With r²SCAN ΔSCF on r²SCAN+rVV10 geometries, we obtain for a surface Ti atom (bonded to 5 N, and to C of the adsorbate; 0.1 Å below the adsorbate-free surface's top heavy atom) beside intact adsorbed MgCp2 on TiN(100) (clean surface) (coverage 0.86 per nm²) (remark: its lab check passed, but had no case like this; partly dissociated, with a bond stretched by over 18%; its calibration, in a metal, may not carry over) a Ti 2p3/2 core-level binding energy relative to EF (calibrated against one experimental peak) of 454.85 eV. With r²SCAN ΔSCF on r²SCAN+rVV10 geometries, we obtain for a surface Ti atom (bonded to 5 O, and to N of the adsorbate; 1.2 Å below the adsorbate-free surface's top heavy atom; one of 2 alike) beside the adsorbed product of the step N2H4 → NHNH2* + H* (N2H4 dissociates at a bond to H) on pristine (110) facet of rutile-type TiO2 (coverage 0.87 per nm²) (remark: its calibration, in a metal, may not carry over; the product may have lower forms; less sure for a transition metal in a compound) a Ti 2p3/2 binding energy (referenced to the vacuum level of the adsorbate-free surface, calibrated to one measured line) of 463.61 eV.